DFT results

DFT-r2SCAN gives orthorhombic Zn2SrO3 in Pnma, #62 a theoretical band gap of 2.07 eV.
r2SCANh predicts that monoclinic SnZnAg2SeS3 in Cm, #8 has a theoretical band gap of 1.13 eV.
DFT-HSE06 predicts that monoclinic AlInZnS4 in P2_1/m, #11 has a theoretical band gap of 3.27 eV.
DFT-HSE06 gives chalcopyrite CuGaSe2 in I-42d a theoretical band gap of 1.35 eV. When CuGaSe2 (I-42d) is measured, the band gap is 1.7 eV (chalcopyrite, 298 K).